Computed values

Task: estimate the r2SCAN+U result for MgCrSiO5 [C2/c].
Answer: avg. Bader charge (Mg) 1.79 e, avg. Bader charge (Cr) 2.14 e, avg. Bader charge (Si) 3.31 e and avg. Bader charge (O) -1.45 e

Task: estimate the DFT-r2SCAN result for monoclinic Nb₆Mo₃Rh [P2₁/m].
Answer: avg. Bader charge (Nb) 0.53 e, avg. Bader charge (Mo) -0.60 e and avg. Bader charge (Rh) -1.37 e

Task: estimate the DFT-r2SCAN result for cubic Hf₃Au [Pm3̄n].
Answer: avg. Bader charge (Hf) 0.78 e and avg. Bader charge (Au) -2.34 e

Task: estimate the DFT-r2SCAN result for Ba2SnOF6 [Cc].
Answer: avg. Bader charge (Ba) 1.73 e, avg. Bader charge (Sn) 2.72 e, avg. Bader charge (O) -1.30 e and avg. Bader charge (F) -0.82 e

Task: estimate the r2SCAN+rVV10 result for cubic Na₃PTe₄ [I4̄3m].
Answer: avg. Bader charge (Na) 0.85 e, avg. Bader charge (P) -0.23 e and avg. Bader charge (Te) -0.58 e

Q: What does r2SCAN+rVV10 give for monoclinic La₄IrAsTe₂ [P2/m]?
A: The avg. Bader charge (La) is 1.57 e, the avg. Bader charge (Ir) is -1.99 e, the avg. Bader charge (As) is -1.72 e and the avg. Bader charge (Te) is -1.29 e.

Q: What does DFT-r2SCAN give for K2Pt(NO2)3Cl3 [P21/m]?
A: The avg. Bader charge (K) is 0.90 e, the avg. Bader charge (Pt) is 1.14 e, the avg. Bader charge (N) is 0.53 e, the avg. Bader charge (Cl) is -0.53 e and the avg. Bader charge (O) is -0.49 e.

Task: estimate the DFT-r2SCAN result for tetragonal Sr₂BeGe₂O₇ [P4̄2₁m].
Answer: avg. Bader charge (Sr) 1.66 e, avg. Bader charge (Be) 1.77 e, avg. Bader charge (Ge) 2.41 e and avg. Bader charge (O) -1.41 e

Q: What does DFT-r2SCAN give for orthorhombic Ce₂Pt₇Si₄ [Pnma]?
A: The avg. Bader charge (Ce) is 1.69 e, the avg. Bader charge (Pt) is -1.12 e and the avg. Bader charge (Si) is 1.11 e.

Task: estimate the DFT-r2SCAN result for cubic CrMn [Pm3̄m].
Answer: avg. Bader charge (Cr) 0.15 e and avg. Bader charge (Mn) -0.15 e

Q: What does DFT-r2SCAN give for BaRhPt [Imma]?
A: The avg. Bader charge (Ba) is 1.18 e, the avg. Bader charge (Rh) is -0.43 e and the avg. Bader charge (Pt) is -0.75 e.

Task: estimate the r2SCAN+U+rVV10 result for triclinic MnH₁₀C₈O₁₂ [P1̄].
Answer: avg. Bader charge (Mn) 1.64 e, avg. Bader charge (H) 0.65 e, avg. Bader charge (C) 0.88 e and avg. Bader charge (O) -1.27 e

Q: What does DFT-r2SCAN give for tetragonal CaIrP [I4₁md]?
A: The avg. Bader charge (Ca) is 1.43 e, the avg. Bader charge (Ir) is -0.93 e and the avg. Bader charge (P) is -0.50 e.

Task: estimate the DFT-r2SCAN result for trigonal NbVC [P3m1].
Answer: avg. Bader charge (Nb) 0.91 e, avg. Bader charge (V) 0.91 e and avg. Bader charge (C) -1.82 e

Q: What does DFT-r2SCAN give for Zn2Ge3O8 [C2/m]?
A: The avg. Bader charge (Zn) is 1.39 e, the avg. Bader charge (Ge) is 2.52 e and the avg. Bader charge (O) is -1.29 e.

Task: estimate the DFT-r2SCAN result for monoclinic Ag₆SeF₅ [C2/m].
Answer: avg. Bader charge (Ag) 0.69 e, avg. Bader charge (Se) -0.37 e and avg. Bader charge (F) -0.75 e